1. the aqueous cleavage of the B-F bond of [BF3-F]⁻ by water (helped by HF), 3 further explicit waters, etchant at 1 mol/L, direct path with no adduct: B3LYP-D4/C-PCM (remark: this method missed its lab check) Gibbs free energy increase at 25 °C between the two points that define the ωB97M-V barrier 141.8 kJ mol⁻¹
2. the aqueous cleavage of the Ge-N bond of GeF3-NH2 (a cluster model of the oxidised surface of a nitride of Ge) by HF with H3O⁺, 3 further explicit waters, etchant at 1 mol/L, its parts already together, associative path: B3LYP-D4/C-PCM (remark: this method missed its lab check) Gibbs free energy increase at 25 °C between the two points that define the ωB97M-V barrier 100.1 kJ mol⁻¹